B on Ge's site in cristobalite-like GeSe2 in I-42d was studied in DD-RSH-CAM, where its shortest B–Se bond length, q = +1 equals 1.92 Å, its displacement of B from the lattice site in charge state +1 equals 0.66 Å, its shortest B–Se bond length, q = -1 equals 2.05 Å and its displacement of B from the lattice site in charge state -1 equals 0.01 Å.
Within r²SCAN+rVV10, t-phase Hf0.5Zr0.5O2 (P42/nmc) with 6.25% Mn (cation-site basis) and 3.12% compensating O vacancies (O-site basis) (stress-free, one quasi-random Hf15Zr15Mn2O62 cell) is found to have a Bader charge of Mn (average) of 1.53 e, a Bader charge of Hf (average) of 2.73 e, a Bader charge of Zr (average) of 2.69 e and a Bader charge of O (average) of -1.36 e.